Calculated properties

La₄GeTe₃ in Cmmm was studied in r2SCAN+rVV10, where its electrons per atom (filled shells, La 5d) equals 2.1, its electrons per atom (filled shells, La 4f) equals 0.2, its band centre from the Fermi level (filled shells, La 4f) equals -2.02 eV, its electrons per atom (filled shells, Ge 4s) equals 1.4, its band centre from the Fermi level (filled shells, Ge 4s) equals -7.76 eV and its electrons per atom (filled shells, Ge 4p) equals 3.1. Within r2SCAN meta-GGA, ScRuIn5 in P4/mmm is found to have a volume of 21.9 Å³/atom.